First-principles data

Crystal  Space group  System  Theory  Remark  Result
CrRu$_5$B$_{12}$  P$\bar{6}$m2, hexagonal  spin-orbit: if heavy  anisotropic Eliashberg theory in r2SCAN  -  r2SCAN superconducting critical temperature from the anisotropic Eliashberg equations with any spin–orbit coupling (SOC) correction applied 0.0 K
BaSr$_2$BiF$_4$  P4/mmm, tetragonal  -  r²SCAN  -  magnetic moment per atom 0.00 μB/atom
LiYMgWN$_4$  Pc, monoclinic  -  GGA-PBEsol  -  enthalpy of formation -1.07 eV per atom
Ag$_2$NiV$_2$O$_7$  C2/c, monoclinic  -  r2SCAN+U  -  calculated min. direct gap 2.37 eV; calculated E$_{gap}$ with SO coupling 2.31 eV
CaLaAgSeS$_2$  R3m, rhombohedral  -  r²SCAN  -  mean atomic volume 26.2 Å3/atom
Rb$_3$Bi$_2$As$_5$  P4$_1$, tetragonal  -  r2SCAN+rVV10  with spin-orbit coupling  formation energy with respect to competing phases 69 meV per atom
SrZn$_2$Al$_2$Ge$_2$  R$\bar{3}$m, rhombohedral  -  r²SCAN  -  mean atomic volume 20.1 Å3/atom
Tl$_2$Ti$_2$GeMoO$_{10}$  Pna2$_1$, orthorhombic  -  r2SCAN+U  -  magnetic moment per atom 0.00 μB/atom